Simulation summary

| Crystal | Space group | Case | Functional | E_vac − E_F [eV] |
|---|---|---|---|---|
| Sc4SbTe3 | I4/mmm | (100) surface, 11.6 Å film | PBEsol | 3.65 |